- unbroken Si–Si bond near the interface of SiO2 with relaxed Si0.5Ge0.5(001), 0.5 Å into the Si0.5Ge0.5 from interface 1, at a site bonded to 1 Ge + 1 O + 2 Si: DFT-HSE06 (remark: one site in one model; shallow levels aren't counted) stable charge across the gap of Si0.5Ge0.5 0.00 e
- WSi2, step along [1-11] on the (110) surface, C11b structure, unreconstructed, one layer high: RPBE on rescaled PBEsol geometries (remark: the same calculation in r2SCAN+rVV10 missed its lab check) step formation energy per length (extrapolated to an isolated step from terraces 5.9 to 13.7 Å wide) 62.0 meV/Å
- aqueous cleavage of the Si-O bond of Si(OH)F2-OH by two HF, reactants plus 3 explicit H2O, preformed etchant complex conc. 1 M, associative mechanism: ωB97M-V/C-PCM//B3LYP-D4 (remark: this method missed its lab check; in ωB97M-V/SMD it lies below a neighboring minimum, so is no barrier from that side) Gibbs energy of the second transition state relative to the separated reactants (H transfer, 25 °C) 11.4 kJ/mol
- H interstitial near the a-SiO2/β-Ga2O3(-201) interface, distance to interface 2 = 1.6 Å, in a-SiO2, CN(O) = 1 at q = +1, CN(Ga) = 1 at q = -1: DFT-HSE06 (remark: one site in one model; the H stays a proton, with its electrons on the stack's own atoms; this method missed its lab check) isotropic Ga-69 hyperfine coupling of the atom with the most spin (charge state 0) 2416.6 MHz
- zinc-blende InP [F-43m], Mg on In's site next to interstitial H, charge 0, C3v symmetry, local vibrational mode: the 3rd highest of 8, 2-fold degenerate: HSE06 at r2SCAN's lattice (remark: the cell may be too small) harmonic wavenumber (64-site cell, one k-point) 387 cm-1
- bare α-Al2O3(0001), one impact of a neutral 25 eV Ar atom, incident along the normal, on a line that passes 0.74 Å from O 0.1 Å below the top and 1.36 Å from Al at the top, slab at 0 K: r2SCAN molecular dynamics (remark: not checked against measurements; one trajectory, not a mean) number of the slab's bonds left broken 0.00
- CH2OH on Ru(0001) with 1.3 hfac nm⁻² preadsorbed, 1.59 nm² cell, hfac: hexafluoroacetylacetonate: rev-vdW-DF2 (remark: this method missed its lab check on clean surfaces; the clean surface's cell may differ in width) change in adsorption energy from the clean surface (positive if weaker) -0.35 eV
- sphalerite-type cadmium(II) telluride, As-for-Te substitution, energetically preferred configuration in each charge state: DFT-r2SCAN (remark: not checked against measurements) isotropic principal value of the elastic dipole (positive if it expands the crystal) (charge -1, Fermi level at the valence band top) -4.1 eV
- interstitial O near the interface of SiO2 on the polar faces of GaN, 0.2 Å into the GaN from interface 1, the Ga face, (0001), of GaN against SiO2, bonded to 4 Ga at charge +2, bonded to 3 Ga at charge -2: HISS (remark: one site in one model; shallow levels aren't counted; includes a wider rearrangement of the stack; the defect moves or rebonds away from this site; its depth differs with its charge) stable charge with the Fermi level at the VBM of GaN 2 e, stable charge with the Fermi level at the CBM of GaN -2 e
- amorphous Ga-Zn-O with Ga:Zn = 2:1, O atom (of a hydroxyl; neighbours Ga at 1.84 Å (which has 4 O), Ga at 1.92 Å (5 O); H at 0.993 Å; 0.99 Å from the defect) at interstitial H (charge +1; as a hydroxyl; nearest metals Ga at 2.3 Å, Ga at 2.4 Å, Ga at 2.6 Å, Ga at 3.3 Å and Ga at 3.3 Å): DFT-r2SCAN (remark: not checked against measurements; a learned potential made the glass; without the cell's charged background, about 0.2 eV higher per unit of positive charge; with the core hole its sign may differ) initial-state O 1s binding-energy shift (relative to its element's mean in the defect-free film) 0.52 eV, initial-state O 1s binding-energy shift (relative to the same atom without the defect) 0.57 eV
- bare NiSi (010) substrate (Pnma axes, b < a, c), N atom (bonded to 2 H and C, and to Si of the surface) of intact adsorbed tBuNH2, surface coverage 0.89 nm⁻²: PBEsol ΔSCF on r2SCAN+rVV10 geometries (remark: its lab check passed, but had no case like this; the thin slab distorts; the surface is metastable, as it has a lower form) core-level N 1s binding energy (from the Fermi level, calibrated to one measured line) 400.56 eV
- reaction cod* → cyclo[CH2CH2CHCHCH2CHCHCH]* + H* on Al/Cu-terminated θ-CuAl2(101), cod: 1,5-cyclooctadiene: rev-vdW-DF2 (remark: this method missed its lab check) activation barrier from the adsorbed reactant 0.87 eV, energy of the transition state relative to the gas-phase reactant 0.20 eV
- molybdenum (Mo) [Im-3m], ordered alloy formed by replacing 1 out of every 16 Mo atoms with Mg, Mo15Mg (Pm-3m), neutral cell: RPBE mean lattice constant a (of the host's cell) 3.180 Å
- tetragonal zirconium orthosilicate (ZrSiO4) [I4_1/amd], N–N complex (N_O–N_O), charge +1, spin 1/2, about C1 symmetry, nucleus: Si with 3 O at 1.62 Å and 1 N at 1.77 Å, 2.57 Å from the atom with the most spin: DFT-HSE06 (remark: a lower, rearranged state exists; the isotropic part lacks core polarization) isotropic ²⁹Si hyperfine coupling a -64.7 MHz, axial ²⁹Si hyperfine coupling b (A∥ = a + 2b) -6.86 MHz
- amorphous indium gallium zinc oxide with an atomic ratio of In:Ga:Zn = 1:2:1, O atom (bonded to 1 In and 2 Ga; 3.25 Å from the defect) at an O vacancy (charge 0; the missing O was bonded to 1 In, 1 Ga and 1 Zn; nearest metals Ga at 1.6 Å, Zn at 1.8 Å, In at 2.5 Å, Zn at 3.2 Å and Ga at 3.3 Å): DFT-r2SCAN (remark: such values missed their lab check; a learned potential made the glass) quadrupole coupling C_Q of ¹⁷O 6.17 MHz, field-gradient asymmetry η 0.32
- polar o-HfO2 with 6.25% of the cations replaced by Gd and 1.56% of the O sites left vacant as compensation, Hf30Gd2O63 SQS supercell, one configuration, matched to the polar phase's (111) plane at -1% biaxial strain, own lowest-energy orientation: DFT-r2SCAN (remark: not checked against measurements) shortest edge of the pseudocubic cell 5.033 Å, middle edge of the pseudocubic cell 5.084 Å, longest edge of the pseudocubic cell 5.239 Å
- amorphous indium gallium zinc oxide with an atomic ratio of In:Ga:Zn = 2:3:1, Zn atom (bonded to 4 O at 1.88 to 2.11 Å), defect-free, melt-quenched sample 7: LAK on r2SCAN geometries (remark: such values missed their lab check; a learned potential made the glass) quadrupole coupling C_Q of ⁶⁷Zn 24.7 MHz
- perovskite-phase BaZrO3 with 1 yttrium and 1 niobium co-substituted for zirconium in every 8 formula units, lowest-energy arrangement found, stress-free, space group P4/m, pseudocubic axes with a ≤ b ≤ c, single domain at 0 K, clamped strain: r2SCAN+rVV10 with PBEsol's Born charges and ε∞ (remark: this method missed its lab check) mean static permittivity 94.4, static permittivity along a 119, static permittivity along b 119, static permittivity along c 44.8
- cubic nickel disilicide (NiSi2) [Fm-3m], Hf-for-Ni substitution: RPBE on r2SCAN geometries (remark: not checked against measurements) solution energy (against bulk Hf and bulk Ni) 2.98 eV
- amorphous Ga-Zn-O with Ga:Zn = 1:5, O atom (bonded to 1 Ga and 3 Zn; 2.87 Å from the defect) at an O vacancy (charge 0; the missing O was bonded to 1 Ga and 3 Zn; nearest metals Ga at 1.4 Å, Zn at 1.7 Å, Zn at 2.0 Å, Zn at 2.3 Å and Zn at 3.4 Å): DFT-r2SCAN (remark: not checked against measurements; a learned potential made the glass; with the core hole its sign may differ) initial-state O 1s binding-energy shift (relative to its element's mean in the defect-free film) -0.49 eV, initial-state O 1s binding-energy shift (relative to the same atom without the defect) -0.20 eV
- AlI3 on Al/Co-terminated CoAl(110) with 6.6 preadsorbed CO per nm², simulation cell of 0.91 nm² in the surface plane: r2SCAN+rVV10//rev-vdW-DF2 (remark: the same calculation in rev-vdW-DF2 missed its lab check on clean surfaces; an adsorbate has partly split; it may split as it lands; a ligand has nearly left the adsorbed molecule; the slab's lower magnetic state isn't used; it binds differently on the clean surface) change in adsorption energy from the clean surface (positive if weaker) 2.21 eV
- amorphous In-Zn-O with In:Zn = 2:1, In atom (bonded to 6 O at 2.09 to 2.35 Å), defect-free, melt-quenched sample 5: r2SCAN with semicore states (remark: such values missed their lab check, which had only other elements; a learned potential made the glass) quadrupole coupling C_Q of ¹¹⁵In 167 MHz
- rock-salt PbSe [Fm-3m], As on Se's site, with the pure elements as reservoirs: r2SCAN+rVV10 with HSE06 band edges (remark: not checked against measurements) formation energy with Fermi level in mid gap 1.33 eV, most stable charge with Fermi level in mid gap -1 e
- amorphous indium gallium zinc oxide with an atomic ratio of In:Ga:Zn = 1:1:4, In atom (bonded to 6 O and 1 H; to 6 O without the defect; 1.97 Å from the defect) at interstitial H (charge -1; as H on metal; nearest metals Zn at 1.7 Å, In at 2.0 Å, Zn at 2.8 Å, In at 3.3 Å and Zn at 3.4 Å): DFT-r2SCAN (remark: not checked against measurements; a learned potential made the glass; usually not the lowest form at this charge; without the cell's charged background, about 0.2 eV higher per unit of positive charge; with the core hole its sign may differ) initial-state In 1s binding-energy shift (relative to its element's mean in the defect-free film) 0.06 eV, initial-state In 1s binding-energy shift (relative to the same atom without the defect) -0.08 eV